Computed values

When the initial uptake of tricarbonyl(trimethylenemethane)ruthenium after the inhibitor trimethoxy(propyl)silane (100 Pa; a layer with a one-molecule gap in each cell wherever it stays) on amorphous Si3N4 with 4.3 NH2 and 4.3 NH per nm² versus amorphous SiO2 with 4.1 OH per nm² (precursor at 10 Pa) is calculated with transition-state theory on optB88-vdW//r²SCAN+rVV10 (no better than guessing on published processes) (remark: r2SCAN+rVV10 missed its lab check on sticking probabilities; first steps on ideal surfaces, not a film's selectivity; one patch of a glass that a learned potential made; the limits are for a further step that takes 1 s or no time; the reference surface relaxed to a lower form; the slab has a lower form; this approach missed its lab check on selectivity), the lower end of the estimated range of log10 of the Si3N4 versus SiO2 uptake-rate ratio at 150 °C is -7.1, the lower end of the estimated range of log10 of the Si3N4 versus SiO2 uptake-rate ratio at 250 °C is -2.3, the lower end of the estimated range of log10 of the Si3N4 versus SiO2 uptake-rate ratio at 350 °C is -1.7, the log10 of the Si3N4/SiO2 uptake rate ratio, upper limit, at 150 °C is -2.3, the log10 of the Si3N4/SiO2 uptake rate ratio, upper limit, at 250 °C is 7.1 and the log10 of the Si3N4/SiO2 uptake rate ratio, upper limit, at 350 °C is 6.2.